With r2SCAN, we obtain for Lu2CuO4 (Cmce) (on the lattice of La2CuO4) a DOS near EF (about ±0.4 eV) of 0.193 states/eV per atom.